First-principles data

Compound  Case  Theory  Remark  Result
amorphous indium gallium oxide with an atomic In:Ga ratio of 2:1  O atom (bonded to 4 In; 3.53 Å from the defect) at interstitial H (charge +1; as a hydroxyl; nearest metals In at 2.5 Å, In at 2.7 Å, In at 2.7 Å, In at 2.8 Å and In at 2.9 Å)  HSE06 on r2SCAN geometries  such values missed their lab check; a learned potential made the glass  ¹⁷O QCC (C_Q) 2.26 MHz
amorphous indium gallium zinc oxide with an atomic ratio of In:Ga:Zn = 1:2:1  O atom (bonded to 1 In, 1 Ga and 2 Zn; 3.94 Å from the defect) at interstitial H (charge -1; as H on metal; nearest metals Ga at 1.6 Å, Ga at 2.7 Å, Zn at 2.7 Å, Zn at 3.0 Å and Zn at 3.3 Å)  HSE06 on r2SCAN geometries  such values missed their lab check; a learned potential made the glass; usually not the lowest form at this charge  ¹⁷O QCC (C_Q) -3.05 MHz
amorphous indium gallium zinc oxide with an atomic ratio of In:Ga:Zn = 3:1:1  O atom (bonded to 2 In and 1 Zn; 3.52 Å from the defect) at an O vacancy holding one H (charge -1; as H on metal; the missing O was bonded to 2 In and 2 Zn; nearest metals Zn at 1.8 Å, Zn at 1.9 Å, In at 2.1 Å, In at 2.6 Å and Zn at 3.7 Å)  LAK on r2SCAN geometries  such values missed their lab check; a learned potential made the glass; it may ionize in a larger cell; metals trap two of the electrons, and in HSE06 such forms are almost never as stable as charge +1  ¹⁷O QCC (C_Q) 4.07 MHz
amorphous In-Ga-Zn oxide (In:Ga:Zn = 1:1:2)  O atom (bonded to 3 In and 1 Zn; 3.14 Å from the defect) at interstitial H (charge -1; as H on metal; nearest metals Ga at 1.7 Å, Zn at 2.2 Å, In at 2.2 Å, Zn at 2.8 Å and In at 3.1 Å)  r²SCAN  such values missed their lab check; a learned potential made the glass; usually not the lowest form at this charge  ¹⁷O QCC (C_Q) 0.85 MHz; electric field gradient asymmetry parameter 0.32
amorphous gallium zinc oxide with an atomic Ga:Zn ratio of 2:1  O atom (bonded to 3 Ga; 2.97 Å from the defect) at an O vacancy (charge +2; the missing O was bonded to 2 Ga and 1 Zn; nearest metals Ga at 2.0 Å, Ga at 2.3 Å, Zn at 2.5 Å, Ga at 3.1 Å and Ga at 3.4 Å)  r²SCAN  such values missed their lab check; a learned potential made the glass; includes a lasting rearrangement of the glass  ¹⁷O QCC (C_Q) 5.96 MHz; electric field gradient asymmetry parameter 0.30
amorphous indium zinc oxide with an atomic In:Zn ratio of 2:1  O atom (bonded to 2 In and 1 Zn at 1.93 to 2.22 Å), defect-free, quenched sample 4  HSE06 on r2SCAN geometries  such values missed their lab check; a learned potential made the glass  ¹⁷O QCC (C_Q) 4.24 MHz
amorphous indium gallium zinc oxide with an atomic ratio of In:Ga:Zn = 5:1:6  O atom (bonded to 1 In and 3 Zn; 3.58 Å from the defect) at an O vacancy holding one H (charge -1; as H on metal; the missing O was bonded to 1 In, 1 Ga and 2 Zn; nearest metals Ga at 1.5 Å, Zn at 1.9 Å, In at 2.0 Å, Zn at 2.7 Å and Zn at 2.8 Å)  HSE06 on r2SCAN geometries  such values missed their lab check; a learned potential made the glass; it may ionize in a larger cell; metals trap two of the electrons, and in HSE06 such forms are almost never as stable as charge +1  ¹⁷O QCC (C_Q) -4.87 MHz
amorphous gallium zinc oxide with an atomic Ga:Zn ratio of 5:1  O atom (bonded to 3 Ga; 3.27 Å from the defect) at an O vacancy holding one H (charge +1; as H on metal; the missing O was bonded to 3 Ga; nearest metals Ga at 1.6 Å, Ga at 1.9 Å, Ga at 3.0 Å, Ga at 3.2 Å and Ga at 3.6 Å)  r²SCAN  such values missed their lab check; a learned potential made the glass; includes a lasting rearrangement of the glass  ¹⁷O QCC (C_Q) 5.28 MHz; electric field gradient asymmetry parameter 0.72
amorphous indium zinc oxide with an atomic In:Zn ratio of 1:5  O atom (bonded to 1 In and 3 Zn at 1.94 to 2.24 Å) (the lower in coupling of 2 such), defect-free, quenched sample 5  r²SCAN  such values missed their lab check; a learned potential made the glass  ¹⁷O QCC (C_Q) -1.92 MHz; electric field gradient asymmetry parameter 0.46
amorphous indium gallium oxide with an atomic In:Ga ratio of 3:1  O atom (bonded to 2 In and 1 Ga at 1.85 to 2.11 Å), defect-free, quenched sample 8  r²SCAN  such values missed their lab check; a learned potential made the glass  ¹⁷O QCC (C_Q) 5.75 MHz; electric field gradient asymmetry parameter 0.23
amorphous Ga-Zn oxide (Ga:Zn = 1:2)  O atom (bonded to 4 Zn; 3.84 Å from the defect) at an O vacancy with one H 3.8 Å away (charge -1; as H on metal; the missing O was bonded to 2 Ga and 1 Zn; the metals nearest to the vacant site are Zn at 1.7 Å, Ga at 1.8 Å, Zn at 2.1 Å, Zn at 2.4 Å and Zn at 2.8 Å)  HSE06 on r2SCAN geometries  such values missed their lab check; a learned potential made the glass; metals trap two of the electrons, and in HSE06 such forms are almost never as stable as charge +1  ¹⁷O QCC (C_Q) -2.03 MHz
amorphous indium gallium oxide with an atomic In:Ga ratio of 1:5  O atom (bonded to 1 In and 2 Ga; 2.17 Å from the defect) at an O vacancy holding two H (charge +2; as one H on metal and a hydroxyl; the missing O was bonded to 1 In and 2 Ga; nearest metals Ga at 1.8 Å, Ga at 1.9 Å, In at 2.5 Å, Ga at 3.2 Å and Ga at 3.6 Å)  LAK on r2SCAN geometries  such values missed their lab check; a learned potential made the glass  ¹⁷O QCC (C_Q) 6.17 MHz
amorphous indium zinc oxide with an atomic In:Zn ratio of 1:1  O atom (bonded to 2 In and 2 Zn; 2.84 Å from the defect) at an O vacancy holding one H (charge -1; as H on metal; the missing O was bonded to 1 In and 2 Zn; nearest metals Zn at 1.7 Å, Zn at 1.9 Å, In at 2.1 Å, Zn at 3.3 Å and Zn at 3.5 Å)  r²SCAN  such values missed their lab check; a learned potential made the glass; it may ionize in a larger cell; metals trap two of the electrons, and in HSE06 such forms are almost never as stable as charge +1  ¹⁷O QCC (C_Q) -1.23 MHz; electric field gradient asymmetry parameter 0.38
amorphous Ga$_{2}$O$_{3}$ (a-Ga$_{2}$O$_{3}$)  O atom (bonded to 3 Ga; 2.71 Å from the defect) at interstitial H (charge -1; as a hydroxyl; nearest metals Ga at 2.5 Å, Ga at 2.6 Å, Ga at 2.9 Å, Ga at 3.2 Å and Ga at 3.2 Å)  HSE06 on r2SCAN geometries  such values missed their lab check; a learned potential made the glass; it may ionize in a larger cell; metals trap two of the electrons  ¹⁷O QCC (C_Q) 5.77 MHz
amorphous indium gallium zinc oxide with an atomic ratio of In:Ga:Zn = 3:2:1  O atom (bonded to 1 In and 2 Ga; 3.25 Å from the defect) at an O vacancy (charge 0; the missing O was bonded to 1 In and 2 Ga; nearest metals Ga at 1.5 Å, In at 1.9 Å, Ga at 2.2 Å, Ga at 3.4 Å and Ga at 3.5 Å)  r²SCAN  such values missed their lab check; a learned potential made the glass  ¹⁷O QCC (C_Q) 5.06 MHz; electric field gradient asymmetry parameter 0.47
amorphous In-Ga-Zn oxide (In:Ga:Zn = 1:4:1)  O atom (bonded to 2 Ga; to 3 Ga without the defect; 3.18 Å from the defect) at an O vacancy (charge 0; the missing O was bonded to 2 Ga; nearest metals Ga at 1.7 Å, Ga at 1.7 Å, Zn at 2.7 Å, Ga at 2.9 Å and Zn at 3.1 Å)  HSE06 on r2SCAN geometries  such values missed their lab check; a learned potential made the glass; the sign means little, as η is near 1  ¹⁷O QCC (C_Q) 5.60 MHz
amorphous In-Zn oxide (In:Zn = 1:3)  O atom (bonded to 1 In and 3 Zn; 2.81 Å from the defect) at an O vacancy with one H 3.2 Å away (charge -1; as H on metal; the missing O was bonded to 4 Zn; the metals nearest to the vacant site are Zn at 1.5 Å, Zn at 1.6 Å, Zn at 2.0 Å, Zn at 2.7 Å and Zn at 3.2 Å)  r²SCAN  such values missed their lab check; a learned potential made the glass; it may ionize in a larger cell; metals trap two of the electrons, and in HSE06 such forms are almost never as stable as charge +1  ¹⁷O QCC (C_Q) -2.10 MHz; electric field gradient asymmetry parameter 0.80
amorphous indium gallium zinc oxide with an atomic ratio of In:Ga:Zn = 2:1:3  O atom (bonded to 1 Ga and 3 Zn; 3.19 Å from the defect) at an O vacancy holding one H (charge +1; as H on metal; the missing O was bonded to 2 In and 1 Ga; nearest metals In at 2.1 Å, In at 2.3 Å, Ga at 2.7 Å, Zn at 3.0 Å and Ga at 3.2 Å)  r²SCAN  such values missed their lab check; a learned potential made the glass; includes a lasting rearrangement of the glass  ¹⁷O QCC (C_Q) -3.15 MHz; electric field gradient asymmetry parameter 0.44
amorphous In-Ga-Zn oxide (In:Ga:Zn = 10:1:1)  O atom (bonded to 2 In and 1 Ga; 1.72 Å from the defect) at interstitial H (charge -1; as a hydroxyl; nearest metals Ga at 2.4 Å, In at 2.6 Å, In at 2.7 Å, In at 2.7 Å and In at 3.2 Å)  LAK on r2SCAN geometries  such values missed their lab check; a learned potential made the glass; metals trap two of the electrons, and in HSE06 such forms are almost never as stable as charge +1; includes a lasting rearrangement of the glass  ¹⁷O QCC (C_Q) 4.02 MHz
amorphous indium gallium oxide with an atomic In:Ga ratio of 1:1  O atom (bonded to 1 In and 2 Ga; 3.57 Å from the defect) at interstitial H (charge -1; as a hydroxyl; nearest metals In at 2.4 Å, Ga at 2.4 Å, Ga at 2.5 Å, Ga at 2.8 Å and Ga at 3.1 Å)  r²SCAN  such values missed their lab check; a learned potential made the glass; it may ionize in a larger cell; metals trap two of the electrons, and in HSE06 such forms are almost never as stable as charge +1  ¹⁷O QCC (C_Q) 5.14 MHz; electric field gradient asymmetry parameter 0.74
amorphous In-Ga-Zn oxide (In:Ga:Zn = 1:3:6)  O atom (bonded to 1 In, 1 Ga and 1 Zn at 1.79 to 2.10 Å), defect-free, quenched sample 7  HSE06 on r2SCAN geometries  such values missed their lab check; a learned potential made the glass  ¹⁷O QCC (C_Q) 5.20 MHz
amorphous indium zinc oxide with an atomic In:Zn ratio of 1:2  O atom (bonded to 4 Zn at 1.90 to 1.98 Å), defect-free, quenched sample 5  HSE06 on r2SCAN geometries  such values missed their lab check; a learned potential made the glass  ¹⁷O QCC (C_Q) 2.00 MHz
amorphous gallium zinc oxide with an atomic Ga:Zn ratio of 1:1  O atom (bonded to 3 Ga and 1 Zn; to 2 Ga and 1 Zn without the defect; 2.44 Å from the defect) at an O vacancy holding two H (charge 0; as two H on metals; the missing O was bonded to 2 Ga and 1 Zn; nearest metals Ga at 1.8 Å, Ga at 1.9 Å, Zn at 2.4 Å, Zn at 2.6 Å and Ga at 3.4 Å)  r²SCAN  such values missed their lab check; a learned potential made the glass; includes a lasting rearrangement of the glass  ¹⁷O QCC (C_Q) 2.73 MHz; electric field gradient asymmetry parameter 0.54
amorphous indium gallium zinc oxide with an atomic ratio of In:Ga:Zn = 4:1:1  O atom (bonded to 4 In; 2.84 Å from the defect) at interstitial H (charge +1; as a hydroxyl; nearest metals Zn at 2.4 Å, Ga at 2.5 Å, In at 2.6 Å, In at 2.8 Å and In at 2.9 Å)  LAK on r2SCAN geometries  such values missed their lab check; a learned potential made the glass  ¹⁷O QCC (C_Q) -0.91 MHz